DFT results

HSE06 on r2SCAN geometries run on amorphous InGaZnO4 of low density (5.24 g/cm³), In atom (neighbours O at 2.02, 2.11, 2.11 and 2.19 Å; nearest metal Ga at 3.12 Å; 1.82 Å from the defect) at an O vacancy holding one H (charge 0; as H on metal; the missing O was bonded to 2 In and 1 Zn; nearest metals In at 1.8 Å, In at 1.9 Å, Zn at 2.2 Å, Zn at 2.5 Å and In at 3.5 Å) (remark: a learned potential made the glass; this form is never the stable one in HSE06) finished: net s spin on the atom (in its PAW sphere) = 0.023 electrons, net p spin on the atom (in its PAW sphere) = 0.035 electrons, net d spin on the atom (in its PAW sphere) = 0.011 electrons